First-principles data

PBE+D3(BJ) run on PbSiCl₆ (C2, #5), under uniaxial strain of +1.2% in the [100] direction finished: largest Cl–ligand distance in the first coordination shell = 2.253 angstrom, mean transverse strain ε_trans = -0.375 %
DFT (PBEsol) run on In4N3Cl3 (Cm), -1% biaxial strain in the (001) plane finished: largest Cl–ligand distance in the first coordination shell = 2.820 angstrom, out-of-plane strain normal to (001) = 1.410 %
DFT-LDA run on Cs₂Pb₂Cl₃Br₃ (Cm, #8), under biaxial strain of -0.8% in the (100) plane finished: largest Cl–ligand distance in the first coordination shell = 2.845 angstrom, out-of-plane strain normal to (100) = 0.914 %
PBE+D3(BJ) run on Hf₂Br₃Cl₃ (Cm, #8), under biaxial strain of -2% in the (001) plane finished: largest Cl–ligand distance in the first coordination shell = 2.541 angstrom, out-of-plane strain normal to (001) = 1.037 %
PBE+D3(BJ) run on HfZrBr₄Cl₄ (P2, #3), under uniaxial strain of -1.5% in the [100] direction finished: largest Cl–ligand distance in the first coordination shell = 2.647 angstrom, mean transverse strain ε_trans = 0.371 %
DFT (PBEsol) run on cotunnite (PbCl2) (Pnma), -0.8% uniaxial strain along [100] finished: largest Cl–ligand distance in the first coordination shell = 3.058 angstrom, mean transverse strain ε_trans = 0.235 %
PBE+D3(BJ) run on hafnium tetrachloride (HfCl₄) (P2/c, #13), under biaxial strain of +0.75% in the (001) plane finished: largest Cl–ligand distance in the first coordination shell = 2.649 angstrom, out-of-plane strain normal to (001) = -0.372 %
DFT (PBEsol) run on AgNa₄Cl₅ (Immm, #71), under biaxial strain of -1.5% in the (001) plane finished: largest Cl–ligand distance in the first coordination shell = 2.806 angstrom, out-of-plane strain normal to (001) = 1.393 %
r²SCAN+rVV10 run on Re₂O₄Cl₅ (P1, #1), under biaxial strain of +0.75% in the (001) plane finished: largest Cl–ligand distance in the first coordination shell = 2.303 angstrom, out-of-plane strain normal to (001) = -0.525 %
r²SCAN+D3(BJ) run on ZrPtAs₂Cl₂ (P2/m, #10), under 6 GPa finished: largest Cl–ligand distance in the first coordination shell = 2.519 angstrom, volumetric strain = -9.983 %
DFT (PBE) run on CuGaAsCl (Cc, #9), under uniaxial strain of +1.5% in the [010] direction finished: largest Cl–ligand distance in the first coordination shell = 2.615 angstrom, mean transverse strain ε_trans = -0.504 %
PBE+D3(BJ) run on β-rhenium tetrachloride finished: largest Cl–ligand distance in the first coordination shell = 2.464 angstrom